compound, symmetry, functional, NN Ag–Ag separation [Å], minimum silver–zinc bond distance d_min [Å], minimum calcium–silver bond distance d_min [Å]
Ca2Ag7Zn, "P-4m2, #115", r²SCAN, 2.70, 2.73, 3.17